Computed values

r²SCAN gives CsIBr2 (R-3m) (remark: doubtful) a hole mass (harmonic mean over directions) of 1.449 m_e.